Calculated properties

Calculations on MgBe(BH4)4 (P-4, #81) with r2SCAN yield a density of 0.97 g cm⁻³ and a cohesive energy of 3.22 eV per atom.
With r2SCAN, we obtain for Cs4CaCr3I12 (Im-3, #204) a magnetization M of 0.60 μ_B/atom.
Calculations on ordered Ba0.5Ca0.5TaO3 (P4/mmm, #123) with r2SCAN yield an E_f of -3.08 eV per atom.
With PBE, we obtain for KB6 (Pm-3m, #221) an E_f of -0.03 eV per atom.
Calculations on KMnO2 (C2/m, #12) (bands: r2scan) with constrained RPA (on r2SCAN's bands without spin) yield an on-site Coulomb repulsion U in the frontier d bands from constrained RPA of 4.8 eV, an on-site exchange interaction J of the frontier d bands in the constrained random-phase approximation of 0.49 eV, a correlation strength U/W of the frontier d bands from constrained RPA of 2.08 and an energy cost of moving an electron between two ions divided by the hopping broadening of its orbitals of 5.05.
Calculations on FeNiSi2 (R3, #146) with PBE yield an average volume per atom of 11.1 Å³ per atom.
Calculations on CaCoO2 (I-42d, #122) with r2SCAN+U yield a density of 4.22 g cm⁻³ and a signed distance to the hull of all other phases (positive above) of 118 meV/atom.
Calculations on Cs2NiHPO5 (Ama2, #40) with a learned potential, on a structure that the potential relaxed and DFT didn't yield a MLIP-relaxed volume (no DFT relaxation) of 16.22 Å³ per atom, a MLIP formation energy (MLIP-relaxed structure, no DFT relaxation) of -2.008 eV per atom and an energy relative to competing phases from a machine-learning potential, on a geometry optimized with the potential but not with DFT of 63 meV/atom.